| compound | symmetry | case | functional | remark | result |
|---|---|---|---|---|---|
| bare h-La<sub>2</sub>O<sub>3</sub>(0001) | - | surface O atom (bonded to 4 La; 1.1 Å below the adsorbate-free surface's top heavy atom) beside reacted EtSH (split into C2H5S (on La) and H (on O)), surface coverage 0.83 nm⁻² | r2SCAN on r2SCAN+rVV10 geometries | other products may be lower | ground-state Bader charge of O -1.33 e |
| isolated molybdenum adatom on the (111) surface of silver subjected to 1.5% tensile biaxial strain | - | - | r2SCAN+rVV10 | - | nearest-neighbor Ag distance at the saddle point of the minimum-barrier hop 2.76 angstrom; adatom height at the transition state of the easiest hop, relative to the clean surface's outermost atom 2.19 angstrom; Bader charge at the transition state for the most favourable hop 0.36 e; unsigned Hirshfeld spin moment of the adatom in the transition state for the easiest hop 4.66 μB |
| amorphous As<sub>2</sub>Se<sub>3</sub> with one added Ni atom | - | q = +1, mean over supercells | PBEsol on r2SCAN geometries | the same calculation in r2SCAN missed its lab check; a learned potential made the glass; the guest binds to a flaw of the glass in some cells; a lower path may be missing | diffusion barrier for 10 Å of travel starting at the global-minimum site 1.10 eV |
| gas-phase proton-transfer reaction Ga(C<sub>2</sub>H<sub>5</sub>)<sub>2</sub>(NH<sub>2</sub>) + NH<sub>3</sub> → Ga(C<sub>2</sub>H<sub>5</sub>)(NH<sub>2</sub>)<sub>2</sub> + C<sub>2</sub>H<sub>6</sub> | - | - | transition-state theory with Eckart tunneling on CCSD(T)//ωB97X-D3(BJ) | the same calculation in ωB97M-V missed its lab check on rates; its basis overbinds saddles with such heavy atoms, so the barrier is probably too low | log₁₀ of the rate coefficient in cm³ molecule⁻¹ s⁻¹ at 100 °C in the high-pressure limit -25.7; log₁₀ of the rate coefficient in cm³ molecule⁻¹ s⁻¹ at 200 °C in the high-pressure limit -23.2; log₁₀ of the rate coefficient in cm³ molecule⁻¹ s⁻¹ at 300 °C in the high-pressure limit -21.5; log₁₀ of the rate coefficient in cm³ molecule⁻¹ s⁻¹ at 400 °C in the high-pressure limit -20.1 |
| Si(111) covered with hydrogen except at the reacting site | - | band of the Si-H stretch of SiH bonded to two Cl and Si (one mode per cell) at the reacting site after the step SiHCl3(g) → SiHCl2* + Cl* (at two neighbouring top atoms (bare Si and bare Si)), computational cell 1.2 nm² in area | r2SCAN+rVV10 | the product may have lower forms | harmonic frequency 2225 cm^-1; anharmonic wavenumber ν̃_anh (Morse approximation) 2146 cm^-1; harmonic wavenumber after deuteration (H → D) 1601 cm^-1 |
| aluminum nitride | - | Ni<sub>Al</sub> center, q = -2, spin 1/2, defects at 1×10²⁶ m⁻³, phonon-electron scattering omitted, mean over crystal directions | r2SCAN + T-matrix and Boltzmann transport | this method missed its lab check on dopants that give free carriers; the defect's scattering is probably a little low; leaves out scattering by the defect's spin or reorientation | k<sub>L</sub> (T = 300 K, boundary scattering length 20 nm) 26.9 W m-1 K-1; k<sub>L</sub> (T = 300 K, boundary scattering length 100 nm) 52.6 W m-1 K-1; k<sub>L</sub> (T = 300 K, boundary scattering length 1000 nm) 80.9 W m-1 K-1 |
| Ge-Si bond breaking by NH<sub>2</sub>O⁻(aq) in SiGe modeled as a GeH(OH)<sub>2</sub>-SiH<sub>3</sub> cluster | - | plus 3 explicit H2O, etchant conc. 1 M, proceeding associatively | r2SCAN-D4/SMD//B3LYP-D4 | this method missed its lab check; ωB97M-V's barriers for Ge and SiGe are far above those from measured etch rates | effective activation Gibbs energy at 25 °C (maximum rise above the lowest preceding minimum, reactants included) 92.5 kJ/mol; log10 k (Eyring, per bond, k in s⁻¹, 25 °C, 1 M etchant) -3.4 |
| ceria (CeO2) | Fm-3m | Cr on Ce's site | r2SCAN with HSE06 band edges | a charge may not be stable; this method missed its lab check on levels | E<sub>ZPL</sub> (hole capture, initial charge 0) 1.88 eV; reorganization energy for hole capture by the q = 0 defect 1.02 eV; mean phonon energy of the q → q + 1 hole-capture transition with q = 0 52 meV; classical hole capture barrier from the configuration coordinate diagram (initial charge 0) 0.19 eV; luminescence band width at 300 K for capture of a hole by the defect with charge 0 0.62 eV |